BaPbTi2O6 [P4mm] by DFT-PBEsol => calculated Eg 1.8 eV
Al1 Nb1 O4 [I4̄m2], under biaxial strain of +2% in the (001) plane by AM05 => calculated Eg 1.8 eV
Al1 As2 Bi3 In4 [Imm2], cell parameters taken from In₄AlAs₂Sb₃ by hybrid DFT (HSE06) => calculated Eg 0.0 eV
Cu1 O1 S1 Y1 [P4/nmm] by hybrid DFT (HSE06) => calculated Eg 2.9 eV